Simulation summary

Task: estimate the HSE06 result for a neutral v$_{\mathrm{C}}$ center (next to 2 C) in SiC in No. 38 (under +3% of biaxial strain in the (001) plane (on the ordered crystal's own axes), 32-atom cell).
Answer: calculated energy gap between occupied and unoccupied states 0.000 eV

Q: What does HSEsol give for Ga$_{3}$PAsSb in No. 156 (remark: doubtful: the step to a band edge, which was taken from another method's bands, may not hold here)?
A: The calculated energy gap between occupied and unoccupied states is 0.000 eV.

Task: estimate the LDA result for a Sb$_{\mathrm{Mo}}$ center in 2H-MoS$_{2}$ in No. 194 (25% Sb).
Answer: calculated energy gap between occupied and unoccupied states 0.000 eV

Q: What does mBJ give for As substituting for Ge (next to 2 Ge and 2 Si) in Ge2Si3 in P-1 (1 in 16)?
A: The calculated energy gap between occupied and unoccupied states is 0.000 eV.